Simulation summary

With rev-vdW-DF2//r2SCAN+rVV10, we obtain for the reaction C8H17S* + H2 → OctSH + H* at a full inhibitor layer of 1-octanethiol (bound by OctSH → C8H17S* + ½ H2; 5.7 per nm²) on clean Ru(0001) (in-plane cell area 1.57 nm²) (remark: r2SCAN+rVV10 missed its lab check on layers' densities and losses; a lower path may exist) an energy of the transition state with respect to the separated reactants of 0.85 eV and a max ΔE‡ from a minimum on the path of 1.34 eV.
With r2SCAN+rVV10, we obtain for Mo(CO)6 adsorbed on a full inhibitor layer of trimethoxy(phenyl)silane (bound by SiPh(OMe)3 → SiC9H13O3* + ½ H2; 1.3 per nm²), less one molecule per cell, on clean W(110) (in-plane cell area 1.48 nm²) (remark: not checked against measurements; the adsorbed molecule has taken so much charge that it has all but reacted) an adsorption energy of the intact molecule, negative when bound of -5.23 eV.
With r2SCAN+rVV10, we obtain for the reaction Ru(tmm)(CO)3 → Ru(tmm)(CO)2* + CO (Ru(tmm)(CO)3 = tricarbonyl(trimethylenemethane)ruthenium) at a full inhibitor layer of aniline (bound by aniline → aniline*; 3.3 per nm²) on F-terminated amorphous HfO₂ (6.7 F nm⁻²) (in-plane cell area 1.19 nm²) (remark: not checked against measurements; one patch of a glass that a learned potential made; the slab has a lower form) an adsorbed-product state energy with respect to the isolated reactants of 1.34 eV and a reaction energy including product desorption, relative to the separated reactants of 1.50 eV.
Calculations on the reaction Ru(tmm)(CO)3 → Ru(tmm)(CO)2* + CO* (Ru(tmm)(CO)3 = tricarbonyl(trimethylenemethane)ruthenium) at a full inhibitor layer of (dimethylamino)trimethylsilane (bound by SiMe3(NMe2) → SiC5H14N* + ½ H2; 2.0 per nm²), less one molecule per cell, on clean Cu(100) (1.01 nm² surface unit cell, gas-phase pressure of 10 Pa) with transition-state theory on rev-vdW-DF2//r2SCAN+rVV10 (remark: not checked against measurements; the product can fall back, so it assumes a further step that takes 1 s; with estimated vibrations) yield a log10(r_net / s⁻¹) per site at 150 °C, competing reactions neglected of 2.1, a log10(r_net / s⁻¹) per site at 250 °C, competing reactions neglected of -0.7 and a log10(r_net / s⁻¹) per site at 350 °C, competing reactions neglected of -2.7.
With transition-state theory on rev-vdW-DF2//r2SCAN+rVV10, we obtain for the reaction Ru(tmm)(CO)3 → Ru(tmm)(CO)2* + CO (Ru(tmm)(CO)3 = tricarbonyl(trimethylenemethane)ruthenium) at a full inhibitor layer of (dimethylamino)trimethylsilane (bound by SiMe3(NMe2) → SiC4H12N* + CH3*; 0.9 per nm²) on bare amorphous Al2O3 (1.11 nm² cell, gas at 10 Pa) (remark: not checked against measurements; an unconfirmed saddle; one patch of a glass that a learned potential made; the separated products may be too high; with estimated vibrations) a log10(r_net / s⁻¹) per site at 150 °C, competing reactions neglected of -11.3, a log10(r_net / s⁻¹) per site at 250 °C, competing reactions neglected of -9.3 and a log10(r_net / s⁻¹) per site at 350 °C, competing reactions neglected of -7.9.
With optB88-vdW//r2SCAN+rVV10, we obtain for the reaction MoO2(acac)2 → MoO2(acac)* + acac* (MoO2(acac)2 = bis(acetylacetonato)dioxomolybdenum) on clean (100) surface of TiN (in-plane cell area 1.78 nm²) (remark: r2SCAN+rVV10 missed its lab check on barriers; a higher saddle may lie on the way; crowded by its periodic images; the adsorbed molecule has a nearly broken bond; the saddle may be that of another motion) an activation energy Ea referenced to the adsorbed state of 0.90 eV.
Calculations on the reaction [C8H17O3P]H* + MoCl5 → [C8H17O3P]MoCl4* + HCl at a full inhibitor layer of octylphosphonic acid (bound by OctPO3H2 + OH* → PC8H18O3* + H2O; 4.1 per nm²) on amorphous SiO₂ with 4.1×10¹⁴ OH/cm² (1.45 nm² surface unit cell, gas-phase pressure of 10 Pa) with transition-state theory on HSE06-D3(BJ)//r2SCAN+rVV10 (remark: not checked against measurements; a higher saddle may lie on the way; no saddle was found; one patch of a glass that a learned potential made; the products lie above the transition state; the slab has a lower form; with estimated vibrations) yield a log10(r_net / s⁻¹) per site at 250 °C, competing reactions neglected of -8.8, a log10(r_net / s⁻¹) per site at 400 °C, competing reactions neglected of -6.9 and a log10(r_net / s⁻¹) per site at 550 °C, competing reactions neglected of -5.7.
With transition-state theory on r2SCAN+rVV10, we obtain for H2 adsorbed on hydroxylated monoclinic ZrO2(-111), with 4.5 bridging OH per nm², carrying the product of Ru(C6H6)(chd) → Ru(C6H6)* + chd (1.33 nm² surface unit cell, gas-phase pressure of 10 Pa) (remark: not checked against measurements) a common logarithm of the fraction of sites occupied by the intact molecule at equilibrium at 250 °C, disregarding reactions of -8.1.
Calculations on the reaction N-H* + Ru(EtCp)2 → N-Ru(EtCp)* + EtCpH (Ru(EtCp)2 = bis(ethylcyclopentadienyl)ruthenium) on β-Si₃N₄(0001) with 6.0 Si-H/nm² and 6.0 NH/nm² (1.50 nm² surface unit cell, gas-phase pressure of 10 Pa) with transition-state theory on rev-vdW-DF2//r2SCAN+rVV10 (remark: this method missed its lab check on sticking probabilities; with estimated vibrations) yield a log10(k/s⁻¹) from the adsorbed state at 250 °C of -15.4.
With HSE06-D3(BJ)//r2SCAN+rVV10, we obtain for the reaction MoF5* + H2 → MoHF4* + HF on amorphous MoO₃ with 4.1 OH/nm² (native-oxide model for Mo) after O-H* + MoF₆ → O-MoF₅* + HF (in-plane cell area 1.46 nm²) (remark: not checked against measurements; from a constrained structure, not a true saddle; one patch of a glass that a learned potential made; the precursor's own reaction is doubtful) an activation energy Ea referenced to the adsorbed state of 1.56 eV and an energy of the transition state with respect to the separated reactants of 1.48 eV.